Simulation summary

With RPBE ΔSCF on r2SCAN+rVV10 geometries, we obtain for a surface Ru atom (bonded to 9 Ru, and to Cl of the adsorbate; level with the adsorbate-free surface's top heavy atom; one of 5 alike) beside reacted WOCl4 (split into Cl3OW (on Ru) and Cl (on Ru)) on adsorbate-free Ru (0001) facet (0.99 nm⁻² coverage) (remark: its lab check passed, but had no case like this; other products may be lower) a core-level Ru 3d5/2 binding energy (from the Fermi level, calibrated to one measured line) of 279.74 eV and a core-level Ru 3d5/2 binding-energy shift (relative to the substrate's own line) of -0.26 eV. Calculations on a surface Ru atom (bonded to 6 Al and 4 Ru, and to C and W of the adsorbate; 0.1 Å above the adsorbate-free surface's top heavy atom; one of 2 alike) beside reacted W(CO)6 (split into C4O4W (on Al and Ru) and 2 × CO (on Ru)) on clean RuAl(110) (1.00 nm⁻² coverage) with RPBE ΔSCF on r2SCAN+rVV10 geometries (remark: its lab check passed, but had no case like this; its calibration, in a metal, may not carry over; other products may be lower) yield a core-level Ru 3d5/2 binding energy (from the Fermi level, calibrated to one measured line) of 279.17 eV.